Simulation summary

[r²SCAN] AuHfNiTi [P4mm, tetragonal], fixed TiTaNiAu cell: average nearest-neighbor distance ⟨dNN⟩ = 2.642 angstrom, mean Hf-site bond distance (CN = 14) = 2.917 angstrom
[PBEsol] BHfNNb [R3m, rhombohedral], fixed HfNbCN cell: average nearest-neighbor distance ⟨dNN⟩ = 2.227 angstrom, mean B-site bond distance (CN = 6) = 2.256 angstrom
[HSE06+D3] TiW2O8 [P-3m1], on the lattice of HfW2O8: average nearest-neighbor distance ⟨dNN⟩ = 1.788 angstrom, mean Ti-site bond distance (CN = 6) = 1.965 angstrom
[PBEsol] Al5Cu [P-1, triclinic], fixed AgAl5 cell: average nearest-neighbor distance ⟨dNN⟩ = 2.776 angstrom, mean Cu-site bond distance (CN = 12) = 2.814 angstrom
[r²SCAN] SrZn2Ge2 [P-3m1], on the lattice of SrSn2Ge2: average nearest-neighbor distance ⟨dNN⟩ = 2.783 angstrom, mean Zn-site bond distance (CN = 4) = 2.756 angstrom
[r²SCAN] CoNPdPt2 [P4/mmm, tetragonal], fixed CoPdNi2N cell: average nearest-neighbor distance ⟨dNN⟩ = 2.041 angstrom, mean Pt-site bond distance (CN = 2) = 1.899 angstrom
[r²SCAN] AuH5Rb2 [I4mm, tetragonal], fixed Cs2AuH5 cell: average nearest-neighbor distance ⟨dNN⟩ = 2.054 angstrom, mean Rb-site bond distance (CN = 10) = 3.262 angstrom
[r²SCAN] Co2HfSi2 [I4/mmm], +2.4% shear strain between [100] and [001]: average nearest-neighbor distance ⟨dNN⟩ = 2.334 angstrom, shortest bond length from Hf to its first coordination sphere = 2.838 angstrom, distance from Hf to its farthest first-shell neighbor = 3.060 angstrom
[r²SCAN] CdGeIn2N4 [I-42m, tetragonal], fixed ZnIn2GeN4 cell: average nearest-neighbor distance ⟨dNN⟩ = 1.950 angstrom, mean Cd-site bond distance (CN = 4) = 2.206 angstrom
[r²SCAN] Sn7Si [R3m], +1.5% biaxial strain in the (11-20) plane, other dimensions held: average nearest-neighbor distance ⟨dNN⟩ = 2.773 angstrom, shortest bond length from Si to its first coordination sphere = 2.637 angstrom, distance from Si to its farthest first-shell neighbor = 2.772 angstrom
[PBEsol] Ca2H6Ru [Fm-3m, cubic], fixed Sr2RuH6 cell: average nearest-neighbor distance ⟨dNN⟩ = 1.927 angstrom, mean Ca-site bond distance (CN = 12) = 2.665 angstrom
[r²SCAN] AgO2Pd [Pmmm, orthorhombic], fixed AgCuO2 cell: average nearest-neighbor distance ⟨dNN⟩ = 2.016 angstrom